{"compound": "Sn3Mg4Ba2Sb", "space_group": "P-4m2, #115", "system": "neutral barium self-interstitial (Ba_{i}), 30-atom supercell", "method": "DFT-HSE06", "average DOS within approximately ±0.4 eV of the Fermi level [states/eV per atom]": 0.155}
{"compound": "In3AsSb2", "space_group": "P1, #1", "method": "mBEEF", "average DOS within approximately ±0.4 eV of the Fermi level [states/eV per atom]": 0.400}